Simulation summary

Cs₃Sb₂Br₉ (P3̄m1) by the Wannier-Mott model (on r2SCAN's masses and permittivity) (remark: by the Wannier-Mott model) → calculated binding energy of the exciton associated with the optical gap 0.19 eV